Simulation summary

formula & symmetry & system & method & remark & shear strain (engineering) at peak stress [%] \\
\hline
SrTiO3 & Pm-3m, cubic & cubic perovskite phase, pure shear stress on the (110) plane in the [1-10] direction & RPBE & not checked against measurements; in r2SCAN the structure is unstable, or nearly so, even before it's strained; earlier instabilities weren't tested & 31.5 \\
TaN & P-6m2, hexagonal & WC-type phase, under pure shear stress on (0001) along [1-100] & r²SCAN & not checked against measurements & 15.9 \\
C & Fd-3m, cubic & pure shear stress on the (111) plane in the [1-10] direction & GGA-PBEsol & not checked against measurements & 28 \\
Cu & Fm-3m, cubic & pure shear stress on the (001) plane in the [100] direction & GGA-PBEsol & not checked against measurements & 11.2 \\
ZnO & P6_3mc, hexagonal & wurtzite, (10-10)[0001] shear, all other stress components relaxed & RPBE & not checked against measurements; in r2SCAN an instability sets in before the peak; the crystal gives way abruptly & 35 \\